Calculations on Sn3GeO4 [I4mm] with rev-vdW-DF2 yield a mean electron effective mass of 0.28 electron masses.
Calculations on a sheet of 2H-WTe2 [P63/mmc] (4 layers) with r²SCAN+rVV10 (remark: doubtful) yield a mean electron effective mass of 0.44 electron masses.
Calculations on ScInSi2O7 [No. 5] with PBEsol yield a mean electron effective mass of 0.53 electron masses.
Calculations on Sn2SiGeO8 [No. 71] with SCAN yield a mean electron effective mass of 0.25 electron masses.